Task: estimate the harmonic transition-state theory on r2SCAN+rVV10//rev-vdW-DF2 result for the reaction Ru(Me-amd)2* + O* → Ru(Me-amd)* + CH3NC(CH3)(O)NCH3* on Ru(10-15) (Me-amd: N,N'-dimethylacetamidinate) (remark: the same calculation in rev-vdW-DF2 missed its lab check on barriers; the saddle is only one stage's, and another may be higher; the barrier may be too low, as DFT didn't follow the whole path; the barrier may be far too high, as the path may not begin at the reactant's lowest pose; DFT didn't follow the whole path).
Answer: log10 of the forward rate constant in s⁻¹ at 200 °C, per site at unit coverages -8.6, log10 of the forward rate constant in s⁻¹ at 300 °C, per site at unit coverages -5.0, log10 of the forward rate constant in s⁻¹ at 400 °C, per site at unit coverages -2.4 and log10 of the backward rate constant in site⁻¹ s⁻¹ at 300 °C and unit coverages 3.1